Compound; Space group; Case; Theory; Result
Al2GeO5; Cmcm; electrons as charge carriers; r²SCAN+SOC; "S (600 K, doping 1e+18 cm⁻³) -485 μV/K; S (600 K, doping 1e+19 cm⁻³) -290 μV/K; S (600 K, doping 1e+20 cm⁻³) -119 μV/K"
bismuth zirconium oxide Bi5Zr2O12; C2/m; -; DFT-r2SCAN; cell volume per atom 15.4 A^3/atom
barium strontium oxide Ba2SrO3; Immm; at a temperature of 300 K; DFT-r2SCAN; "upper cut-off frequency enclosing 50% of the integrated spectral thermal conductivity κ(ω) for 100 nm grains 73 1/cm; upper cut-off frequency enclosing 90% of the integrated spectral thermal conductivity κ(ω) for 100 nm grains 312 1/cm"
Ba2SiSe4; P21/m; at a temperature of 300 K; r²SCAN+rVV10; "upper cut-off frequency enclosing 50% of the integrated spectral thermal conductivity κ(ω) for 100 nm grains 34 1/cm; upper cut-off frequency enclosing 90% of the integrated spectral thermal conductivity κ(ω) for 100 nm grains 115 1/cm"